Computed values

[DD-r²SCANH with spin-orbit coupling] In2CdO4 in Imma: theoretical energy band gap = 2.36 eV
[HSE06] Sc2RbCsI6 in P63/mmc: theoretical energy band gap = 0.86 eV
[r2SCAN] Pb5AuCs3 in P63/mmc: formation energy = -0.21 eV atom⁻¹
[rev-vdW-DF2] rucklidgeite (Bi2PbTe4): magnetic moment = 0.00 Bohr magnetons per atom